Simulation summary

With hybrid DFT (HSE06), we obtain for Zn$_\text{i}$ in w-AlN (neutral) a distance from Zn to each of its 2nd to 3rd closest Al neighbors of 2.34 Å, a k$_{stretch}$(Zn–Al) for the 2nd–3rd closest Al atoms to Zn of 8.0 eV/Å², a d(Zn–Al) for the 4th–5th nearest Al atoms of 2.49 Å and a radial spring constant between zinc and the 4th to 5th closest aluminum atoms of 4.3 eV/Å².